DFT results

CH$_{3}$OH on CH$_{2}$CHCH$_{2}$/Rh(111) at a precoverage of 3.0 CH$_{2}$CHCH$_{2}$/nm² (1.01 nm² cell) was studied in RPBE//rev-vdW-DF2 (remark: the same calculation in rev-vdW-DF2 missed its lab check on clean surfaces; it binds differently on the clean surface), where its change in adsorption energy from the clean surface (positive if weaker) equals 0.25 eV.
Within r2SCAN+rVV10//rev-vdW-DF2, Ru(CO)4 adsorbed on Ru(0001) precovered with 7.9 O per nm² (1.02 nm² cell) (remark: the same calculation in rev-vdW-DF2 missed its lab check on clean surfaces; an adsorbed state may be short-lived; it may split as it lands) is found to have a change in adsorption energy from the clean surface (positive if weaker) of 1.64 eV.